Calculated properties

When tetragonal Au2Cu2SnSb [I4mm, tetragonal] ((001) plane strained biaxially by -1%) is calculated with DFT (r2SCAN) (remark: without LO-TO splitting), the highest zone-center phonon frequency is 170 cm⁻¹. We ran DFT (r2SCAN) on Cd3Mg3S4Te2 [P3m1] and found that its lowest optical phonon at the zone centre (negative if imaginary) is 23.38 cm⁻¹ and its lattice thermal conductivity across the c axis at 300 K is 6.762 W/(m K). When rhombohedral RhScAl2S6 [R-3, rhombohedral] is calculated with vdW-DF2, the bulk modulus is 69 GPa. When SnTe2 [R-3m] is calculated with r2SCAN+D3(BJ) (remark: without LO-TO splitting), the highest zone-center phonon frequency is 180 cm⁻¹.